Computed values

| Formula | Symmetry | Functional | Result |
|---|---|---|---|
| MgLaPd2Ge | I-4m2 | HSE06 hybrid DFT | D(E) averaged from about 0.2 eV below to about 0.2 eV above E_F 0.504 states/eV per atom |
| ordered Hf0.5Zr0.5Hg | P4mm | HSE06 hybrid DFT | theoretical band-gap energy 0.0 eV |